- KTl₃UO₅ (Cm), N-on-O substitution: the study of a defect in DD-RSH-CAM (on r2SCAN's structures) defect's donor level by DD-RSH-CAM, below the conduction-band bottom 2.25 eV, defect's acceptor level by DD-RSH-CAM, above the valence-band top 1.46 eV, defect's deepest level by DD-RSH-CAM, from the nearer band edge 1.46 eV